crystal, symmetry, case, method, result
CdMoO5Sr2, No. 71, -, PBEsol, ΔEf -2.19 eV per atom
HfSTe, No. 10, -, rev-vdW-DF2, volume per atom 26.1 Å³/atom
SeV2, No. 129, -, TPSS, DOS near EF (about ±0.2 eV) 0.813 states/eV per atom
Cu3GaTe4, No. 121, -, HSE06, ΔEf -0.23 eV per atom
CoNi4Pd, No. 12, -1.5% [100] uniaxial strain, PBEsol, magnetic moment 0.77 μB/atom
PtSe6SnTi, No. 162, -, r2SCAN+D3(BJ), ΔEf -0.71 eV per atom
HgNa, No. 166, pressurized to 4 GPa, r²SCAN, theoretical band gap 0.00 eV
ordered TaW0.8Mo0.2, No. 123, -, PET-MAD-S 1.6 (machine-learned potential), ΔEf -0.11 eV per atom